First-principles data

1. Al8CuRhW2 [P312]: PBEsol bulk modulus B 149 GPa
2. Hf2Rh2AsP [P-4m2]: optB88-vdW bulk modulus B 157 GPa
3. H6IrKSr [F-43m]: SevenNet-l3i5 (machine-learned potential) bulk modulus B 43 GPa
4. HfPt5 [Cmmm]: MACE-MPA-0 (machine-learned potential) bulk modulus B 227 GPa